{"compound": "tetragonal YCu4P2 (yttrium copper phosphide)", "space_group": "P42/mnm", "method": "DFT (r2SCAN)", "bare Drude plasma energy [eV]": 4.24, "minimum unscreened plasma energy over polarizations [eV]": 3.98, "lowest plasmon excitation energy [eV]": 17.00, "solar absorptivity of the opaque material [%]": 51, "fraction of daylight transmitted by a 10-nm-thick film [%]": 28, "hyperbolic window width [eV]": 0.00}
{"compound": "orthorhombic SmIrSb (samarium iridium antimonide)", "space_group": "Pnma", "method": "DFT (r2SCAN)", "avg. Im ε_inter for λ from 800 to 2500 nm": 22}
{"compound": "trigonal MnPd2O6 (manganese palladium oxide)", "space_group": "P-31m", "method": "r2SCAN+rVV10", "valence band effective density of states Nv at room temperature [cm^-3]": 3.8e+20, "spacing between the uppermost valence band and the next one of like spin [eV]": 0.53, "energy separation between the spin-up and spin-down valence-band maxima [eV]": 0.45}
{"compound": "rhombohedral InCrF6 (indium chromium fluoride)", "space_group": "R-3", "method": "r2SCAN+U", "net magnetization [T]": 0.33}
{"compound": "rhombohedral Ce2TeF4", "space_group": "R-3m", "method": "r2SCAN+U", "shortest Ce–F distance [Å]": 2.40, "shortest Ce–Te distance [Å]": 3.35}
{"compound": "monoclinic Si (elemental silicon)", "space_group": "C2/m", "method": "hybrid DFT (HSE06)", "calculated band gap Eg [eV]": 1.16, "experimental value": "Si (adamantine, Fd-3m): band gap = 1.12 eV (300 K)"}
{"compound": "hexagonal Ti5CuBi3 intermetallic", "space_group": "P63/mcm", "method": "DFT (r2SCAN)", "Vzz(Cu) [×10²¹ V/m²]": -0.71, "asymmetry parameter η of the Cu EFG tensor": 0.00, "magnitude of CQ(Cu) [MHz]": 3.79, "highest Cu NQR frequency [MHz]": 1.89, "Vzz(Bi) [×10²¹ V/m²]": -15.2, "asymmetry parameter η of the Bi EFG tensor": 0.59}
{"compound": "orthorhombic CuPu3S6 (copper plutonium sulfide)", "space_group": "Cmc21", "method": "DFT (r2SCAN)", "Cu-3d N(EF) per eV per Cu atom": 0.091, "Pu-6d N(EF) per eV per Pu atom": 0.055, "Pu-5f N(EF) per eV per Pu atom": 2.55, "S-3p N(EF) per eV per S atom": 0.060}
{"compound": "monoclinic RbMnPuSe3 (rubidium manganese plutonium selenide)", "space_group": "P21/m", "method": "r2SCAN+rVV10", "total magnetic moment per atom [μB/atom]": 0.00}
{"compound": "monoclinic C15H10F5NO", "space_group": "Cc", "method": "r2SCAN+rVV10", "electron effective mass [m₀]": 37.00}
{"compound": "orthorhombic CaLa2Ga intermetallic", "space_group": "Cmcm", "method": "DFT (r2SCAN)", "g(EF) [per eV per atom]": 0.88}
{"compound": "tetragonal Ba2Ag3ZnGa4 intermetallic", "space_group": "P-4m2", "method": "DFT (r2SCAN)", "absorption cross section per unit volume of a small sphere in water from 400 to 700 nm [μm²/μm³]": 26, "absorption cross section per unit volume of a small sphere in water from 700 to 1350 nm [μm²/μm³]": 4.7}
{"compound": "trigonal KLiPtCl6 (potassium lithium platinum chloride)", "space_group": "P312", "method": "r2SCAN+rVV10", "mean K Bader volume [Å^3]": 21.6, "mean Li Bader volume [Å^3]": 3.5, "mean Pt Bader volume [Å^3]": 14.2, "mean Cl Bader volume [Å^3]": 30.8}
{"compound": "hexagonal TiRhIn intermetallic", "space_group": "P-62m", "method": "DFT (r2SCAN)", "ωp [eV]": 1.84, "rms band velocity at the Fermi level [×10⁵ m/s]": 2.51, "figure of merit ρ0λ [×10⁻¹⁶ Ω m²]": 39.6, "smallest intraband plasma frequency [eV]": 1.68, "Drude plasma energy (maximum over directions) [eV]": 2.13, "product of resistivity and electron mean free path along the most favourable axis [×10⁻¹⁶ Ω m²]": 31.4}
{"compound": "Ca2Cu2Zn", "space_group": "Immm", "method": "DFT (r2SCAN)", "hyperbolic window width [eV]": 0.00, "avg. Im ε_inter for λ from 800 to 2500 nm": 37}
{"compound": "triclinic KSb2Cl7", "space_group": "P-1", "method": "r2SCAN+rVV10", "VBM-referenced center of mass of the occupied Cl 3p partial DOS [eV]": -1.98}
{"compound": "monoclinic BaBi3 intermetallic", "space_group": "C2/m", "method": "r2SCAN+rVV10", "bulk modulus K [GPa]": 31}
{"compound": "trigonal Rb3KMg2F9 (rubidium potassium magnesium fluoride)", "space_group": "P-3m1", "method": "hybrid DFT (HSE06)", "calculated single-spin-channel band gap [eV]": 9.12}
{"compound": "tetragonal YVSi (yttrium vanadium silicide)", "space_group": "P4/nmm", "method": "DFT (r2SCAN)", "Y-4d N(EF) per eV per Y atom": 0.38, "V-3d N(EF) per eV per V atom": 0.74, "Si-3p N(EF) per eV per Si atom": 0.058}
{"compound": "orthorhombic Y3SiN", "space_group": "Cmcm", "method": "DFT (r2SCAN)", "Y-4d N(EF) per eV per Y atom": 0.72, "Si-3p N(EF) per eV per Si atom": 0.23, "N-2p N(EF) per eV per N atom": 0.046}
{"compound": "CsRb3Mg2Pb2", "space_group": "Pm", "method": "DFT (r2SCAN)", "Pb 6p electron count per atom (filled states)": 4.0, "VBM-referenced center of mass of the occupied Pb 6p partial DOS [eV]": -0.75}
{"compound": "β-WB", "space_group": "Cmcm", "method": "DFT (r2SCAN)", "remark": "metallic, and in good metals electrons carry most of the heat", "carrier thermal conductivity at room temperature according to the Wiedemann–Franz law [W m-1 K-1]": 56, "bulk/shear modulus ratio": 1.73, "longitudinal acoustic velocity [km s⁻¹]": 6.40, "shear wave velocity [km s⁻¹]": 3.66, "Debye sound velocity vD [km s⁻¹]": 4.06, "θD [K]": 555, "minimal lattice thermal conductivity (k_min) [W m-1 K-1]": 1.6, "experimental value": "WB (I41/amd): Debye temperature = 391 K (calorimetric, low-temperature specific heat)"}
{"compound": "tetragonal Cs2SbCl6", "space_group": "I41/amd", "method": "hybrid DFT (HSE06)", "calculated direct band gap [eV]": 0.29, "calculated band gap with SOC [eV]": 0.16, "calculated minimum vertical band gap in the presence of SOC [eV]": 0.29}
{"compound": "Sc4PtCu2Zn", "space_group": "R-3m", "method": "DFT (r2SCAN)", "imaginary part of the interband dielectric function at 3 eV": 7.4, "imaginary part of the interband dielectric function at 5 eV": 10}
{"compound": "rhombohedral ordered In1.5Ga0.5O3", "space_group": "R-3", "method": "DFT (r2SCAN)", "average Bader charge of In [e]": 1.96, "average Bader charge of Ga [e]": 2.00, "average Bader charge of O [e]": -1.31}
{"compound": "Bi2S3", "space_group": "R-3c", "method": "r2SCAN+rVV10", "Bi 6s electron count per atom (filled states)": 2.0, "VBM-referenced center of mass of the occupied Bi 6s partial DOS [eV]": -10.35, "Bi 6p electron count per atom (filled states)": 2.1, "S 3p electron count per atom (filled states)": 4.7, "VBM-referenced center of mass of the occupied S 3p partial DOS [eV]": -2.57}
{"compound": "CaAg(CO3)2", "space_group": "C2/c", "method": "DFT (r2SCAN)", "total magnetic moment per atom [μB/atom]": 0.00}
{"compound": "HgZr2I4", "space_group": "C2/m", "method": "r2SCAN+rVV10", "electron effective mass [m₀]": 0.89}
{"compound": "trigonal NaHgCrCl6 (sodium mercury chromium chloride)", "space_group": "P-31c", "method": "r2SCAN+U+rVV10", "electron eff. mass (ab plane) [m₀]": 17, "electron effective mass along c [m₀]": 10}
{"compound": "monoclinic Eu2MgNpO6 (europium magnesium neptunium oxide)", "space_group": "C2/m", "method": "r2SCAN+U", "remark": "One compound that might be among its lowest competing phases, Eu4Np3O12 (structure by analogy, space group P1, with 19 atoms in its primitive cell), went uncalculated, so the energy above the hull may be too low", "E above hull [meV/atom]": 76}
{"compound": "rhombohedral BaAu9Bi2 intermetallic", "space_group": "R-3m", "method": "DFT (r2SCAN)", "absorption cross section per unit volume of a small sphere in water from 400 to 700 nm [μm²/μm³]": 14, "absorption cross section per unit volume of a small sphere in water from 700 to 1350 nm [μm²/μm³]": 5.1}
{"compound": "orthorhombic Sc2Pd5Cu intermetallic", "space_group": "Pbam", "method": "DFT (r2SCAN)", "imaginary part of the interband dielectric function at 3 eV": 15, "imaginary part of the interband dielectric function at 5 eV": 7.7}